Simulation summary

| Crystal | Symmetry | Functional | Long-wavelength refractive index | Optical permittivity ε_opt | n at 589 nm | Birefringence Δn at long wavelengths | Refractive-index anisotropy at 589 nm | Abbe value |
|---|---|---|---|---|---|---|---|---|
| CsCd5Cl11 | C2/m | r2SCAN+rVV10 shifted to the HSE06 gap | 1.79 | 3.21 | 1.82 | 0.055 | 0.060 | 35 |
| Ba2LaTaO6 | R-3 | r2SCAN shifted to the HSE06 gap | 2.02 | 4.06 | 2.06 | 0.023 | 0.025 | 36 |